Cd₂SeTe (space group R3m), neutral vacant Cd site (VCd) (next to 3 Se and 1 Te), 28-atom supercell, referenced to the pure elements | DFT (PBEsol) | formation energy E_f: 2.69 eV
titanium(IV) oxide (space group P3₁21), neutral vacant Ti site (VTi), oxygen-rich, 27 atoms/cell | DFT (PBE) | formation energy E_f: 4.99 eV
Ga₃AlN₄ (space group P3m1), neutral vacant Ga site (VGa) (site 3 of 3), 32-atom supercell, referenced to the pure elements | DFT-LDA | formation energy E_f: 7.83 eV
NbSi₃C₄ (space group R3m), neutral Nb-on-Si antisite defect (NbSi) (site 1 of 3), 32-atom supercell, referenced to the pure elements | PET-OMat-S (machine-learned potential) | formation energy E_f: 1.57 eV
Co2NiSi6 (space group C2/m), neutral O interstitial, 36-atom cell, from the pure elements | DFT (PBE) | formation energy E_f: -0.67 eV
Hf₃TiS₈ (space group P2/m), neutral vacant Hf site (VHf) (site 3 of 3), 24-atom supercell, referenced to the pure elements | r2SCAN+D3(BJ) (remark: doubtful) | formation energy E_f: 9.94 eV
Mo₂S₃Te (space group P3m1), neutral vacant Mo site (VMo) (next to 3 S and 3 Te), 24-atom supercell, referenced to the pure elements | vdW-DF (remark: doubtful: it includes the strain energy of another functional's geometry) | formation energy E_f: 2.83 eV
Si3CGe2 (space group P3m1), neutral C vacancy (4-fold site), 36-atom cell, from the pure elements | DFT (PBE) | formation energy E_f: -2.02 eV
YScInN3 (space group I4mm), neutral N vacancy (next to 1 In, 4 Sc and 1 Y), 30-atom cell, from the pure elements | vdW-DF-cx (remark: doubtful: it includes the strain energy of another functional's geometry) | formation energy E_f: 3.18 eV
Ti₃CN₂ (space group P3̄m1), neutral vacant C site (VC), 24-atom supercell, referenced to the pure elements | DFT (PBE) | formation energy E_f: 1.05 eV
PtPd₂ (space group I4/mmm), neutral vacant Pd site (VPd), platinum-rich, 27 atoms/cell | DFT (PBE) | formation energy E_f: 1.15 eV
InGa₂AlSb₄ (space group Pmm2), neutral In-on-Ga antisite defect (InGa) (site 2 of 2), 32-atom supercell, referenced to the pure elements | DFT-LDA (remark: doubtful: it includes the strain energy of another functional's geometry) | formation energy E_f: 0.03 eV
GaAlNP (space group P3m1), neutral vacant N site (VN) (next to 4 Al), -1% biaxial strain in the (0001) plane of the ordered structure, 32-atom supercell, referenced to the pure elements | SevenNet-0+D3(BJ) (machine-learned potential) | formation energy E_f: 4.54 eV
PbSnSe₂ (space group P4/nmm), neutral H interstitial (Hᵢ), 32-atom supercell, referenced to the pure elements | SevenNet-l3i5 (machine-learned potential) | formation energy E_f: 0.82 eV
4H-germanium, neutral Ge interstitial (Geᵢ), 32-atom supercell, referenced to the pure elements | DFT (PBEsol) (remark: doubtful) | formation energy E_f: 2.41 eV
SrHfCu₂Sb₄ (space group P4mm), neutral vacant Sr site (VSr), 32-atom supercell, referenced to the pure elements | MACE-MPA-0 (machine-learned potential) | formation energy E_f: 2.69 eV